| crystal | case | functional | remark | equilibrium trap charge state with E_F at E_v of Si [e] | q(E_F = E_C), Si [e] |
|---|---|---|---|---|---|
| Si vacancy with added H near the interface of SiO2 on Si(001) (model 2) | 2.7 Å into the Si from interface 1 | TASK | one site in one model; shallow levels aren't counted | 0.00 | -1 |
| V_Si near the interface of HfO2-capped SiO2 on Si(001) | 1.7 Å into the Si from interface 1, the upper (001) face of Si against SiO2, at a site bonded to 4 Si | DFT-HSE06 | one site in one model; shallow levels aren't counted; a nearby site is lower; a lower state of another sort isn't counted; the defect moves or rebonds away from this site; includes a wider rearrangement of the stack | 1 | -1 |